Li2TlScCl6 (space group R-3) by r2SCAN+rVV10 -> magnitude of the Cl quadrupole coupling constant 8.24 MHz, highest pure quadrupole resonance frequency of chlorine 4.16 MHz
HgFeHF6 (space group P1, triclinic) by r2SCAN+U -> largest spin magnetic moment in an atom-centered sphere 4.01 μB